DFT results

crystal	system	functional	remark	result
aqueous cleavage of the Ge-Si bond of Ge(OH)2-Si on an edge of a ten-atom cage cut from silicon and capped with H, as on a (100) face, with Si elsewhere (a cluster model of SiGe) by HF	associative pathway, 3 additional explicit waters, etchant concentration 1 mol/L	ωB97M-V/SMD//B3LYP-D4	this method missed its lab check	ΔG$_{RC}$ relative to isolated reactants (T = 25 °C) 13.5 kJ mol⁻¹; free energy of the Ge–F bond-forming transition state TS1 relative to the isolated reactants at 25 °C 60.5 kJ mol⁻¹; free energy of intermediate 1 (adduct) at 25 °C with respect to the separated reactants 53.9 kJ mol⁻¹; ΔG of the second intermediate vs. separated reactants (bond broken, new group bound to the center, 25 °C) 121.6 kJ mol⁻¹; G(TS3, 2 H transfers) − ΣG(isolated reactants) at 25 °C 128.7 kJ mol⁻¹; Gibbs free energy of the product complex relative to the separated reactants at 25 °C -3.4 kJ mol⁻¹
H$_{3}$PO$_{4}$-assisted Si-O hydrolysis step in aqueous etching of SiO$_{2}$ (modeled by the Si(OSiH$_{3}$)(OH)$_{2}$-OH cluster)	associative pathway, 3 additional explicit waters, etchant concentration 1 mol/L	ωB97M-V/C-PCM//B3LYP-D4	this method missed its lab check	ΔG$_{RC}$ relative to isolated reactants (T = 25 °C) 15.7 kJ mol⁻¹; ΔG$_{IM}$ relative to the sum of the isolated reactants (adduct intermediate, T = 25 °C) 88.8 kJ mol⁻¹; Gibbs free energy of the product complex relative to the separated reactants at 25 °C 21.4 kJ mol⁻¹